According to PBEsol, the (100) surface of Ag2GeTe3 (Imm2) (8.9 Å film) has a DOS within ~0.2 eV of E<sub>F</sub> of 0.120 states/eV per atom.
At the r2SCAN level, the (0001) surface of Y3Co2 (P-3m1) (11.6 Å film) shows a DOS within ~0.2 eV of E<sub>F</sub> of 0.767 states/eV per atom.